Calculated properties

diamond(100)-(2×1), with one H on each dimer atom, etch step (*C)2(*CH)CH + HF(g) + HF(g) → (*C)2(*CH)CF + HF(g) + H2(g) (HF replacing H, with a second HF as the proton's relay), supercell cross-section 1.01 nm²; RPBE//r2SCAN+rVV10 (remark: r2SCAN+rVV10 missed its lab check on barriers; the saddle may be that of another motion); activation barrier (from the adsorbed state): 3.14 eV; transition-state energy (relative to the separated reactants): 3.01 eV; reverse barrier (from the adsorbed products): 2.31 eV
amorphous gallium-zinc oxide (2:1 Ga:Zn), Ga atom (bonded to 4 O; 2.75 Å from the defect) at interstitial H (charge +1; as a hydroxyl; nearest metals Ga at 2.5 Å, Ga at 2.6 Å, Ga at 2.7 Å, Zn at 2.9 Å and Ga at 2.9 Å); HSE06 on r2SCAN geometries (remark: such values missed their lab check; a learned potential made the glass; includes a lasting rearrangement of the glass); quadrupole coupling C_Q of ⁷¹Ga: 7.4 MHz